Within r2SCAN+rVV10, NaCl-type thorium monoantimonide is found to have a total magnetic moment per atom of 0.00 μ_B/atom. Within r2SCAN+rVV10, Bi4Rb2Se7 (P21/m, No. 11) is found to have a total magnetic moment per atom of 0.00 μ_B/atom. SrSiTeO6 (P312) was studied in HSE06, where its total magnetic moment per atom equals 0.00 μ_B/atom. Within r²SCAN, CdMg2Se3 (Cmc21, No. 36) is found to have a total magnetic moment per atom of 0.00 μ_B/atom. SnZnSbP (Cc, No. 9) was studied in r²SCAN, where its total magnetic moment per atom equals 0.00 μ_B/atom. Zn2Sn2As3N (C2) was studied in r²SCAN, where its total magnetic moment per atom equals 0.00 μ_B/atom. Within r2SCANh, ordered BeSiAs0.5P1.5 (C2, No. 5) is found to have a total magnetic moment per atom of 0.00 μ_B/atom. Within r2SCAN+rVV10, ScKS2 (R-3m, No. 166) is found to have a total magnetic moment per atom of 0.00 μ_B/atom. Within r²SCAN, Ba2ReO5 (Pnma) is found to have a total magnetic moment per atom of 0.00 μ_B/atom. Ag2RuSc3 (Cmmm, No. 65) was studied in r²SCAN, where its total magnetic moment per atom equals 0.00 μ_B/atom. beta-lithium metatitanate (C2/c, No. 15) was studied in HSE06, where its total magnetic moment per atom equals 0.00 μ_B/atom. ZrCu2Tl2Te4 (C2/m, No. 12) was studied in r2SCAN+rVV10, where its total magnetic moment per atom equals 0.00 μ_B/atom. SnIr3La6 (I4/mcm, No. 140) was studied in r²SCAN, where its total magnetic moment per atom equals 0.00 μ_B/atom. MgZr2 (R-3m) was studied in r²SCAN, where its total magnetic moment per atom equals 0.00 μ_B/atom. Within r²SCAN, D022 tantalum trialuminide is found to have a total magnetic moment per atom of 0.00 μ_B/atom. AlHg2AgTe4 (I-4, No. 82) was studied in r2SCAN+rVV10, where its total magnetic moment per atom equals 0.00 μ_B/atom. In5Rh3Y2 (Cmc21, No. 36) was studied in r²SCAN, where its total magnetic moment per atom equals 0.00 μ_B/atom. V4CuO11 (Cm, No. 8) was studied in r2SCAN+U (remark: the magnetic order is undecided), where its total magnetic moment per atom equals 0.06 μ_B/atom. Sn3In2K (P-3m1, No. 164) was studied in r2SCAN+rVV10, where its total magnetic moment per atom equals 0.00 μ_B/atom. Within r2SCAN+rVV10, InZnPSe (R3m, No. 160) is found to have a total magnetic moment per atom of 0.00 μ_B/atom. Within r²SCAN, Bi2RhBa (Cmcm, No. 63) is found to have a total magnetic moment per atom of 0.00 μ_B/atom. Within r2SCAN0, ZrYF7 (P21, No. 4) is found to have a total magnetic moment per atom of 0.00 μ_B/atom. Within r2SCAN+rVV10, In2GeS (Cmcm) is found to have a total magnetic moment per atom of 0.00 μ_B/atom. ordered ScCd0.25Zn0.75 (P4/mmm, No. 123) was studied in r²SCAN, where its total magnetic moment per atom equals 0.00 μ_B/atom. Pt2Ba3 (R-3, No. 148) was studied in r²SCAN, where its total magnetic moment per atom equals 0.00 μ_B/atom. In2Th3C (P4132, No. 213) was studied in r²SCAN, where its total magnetic moment per atom equals 0.00 μ_B/atom. Sn2Sc2O7 (C2/m, No. 12) was studied in r²SCAN, where its total magnetic moment per atom equals 0.00 μ_B/atom. CdBi4Se7 (P-3m1, No. 164) was studied in r2SCAN+rVV10, where its total magnetic moment per atom equals 0.00 μ_B/atom. Al4CoSr (Pmma, No. 51) was studied in r²SCAN, where its total magnetic moment per atom equals 0.00 μ_B/atom. SnCoLa4 (F-43m, No. 216) was studied in r²SCAN (remark: the magnetic order is undecided), where its total magnetic moment per atom equals 0.04 μ_B/atom. Within HSE06, monoclinic silver monoxide is found to have a total magnetic moment per atom of 0.00 μ_B/atom. Within r2SCAN+rVV10, RbAlSe2O8 (P-3m1, No. 164) is found to have a total magnetic moment per atom of 0.00 μ_B/atom.